1. GaAs/In0.25Al0.5625Ga0.1875As on GaAs(001): HSE06 + spin-orbit coupling conduction band offset ΔE$_{c}$ (positive if lower in GaAs) 0.263 eV, valence band offset ΔE$_{v}$ (positive if lower in In$_{0.25}$Al$_{0.5625}$Ga$_{0.1875}$As) 0.211 eV, theoretical E$_{g}$(GaAs) 1.30 eV, theoretical E$_{g}$(In$_{0.25}$Al$_{0.5625}$Ga$_{0.1875}$As) 1.78 eV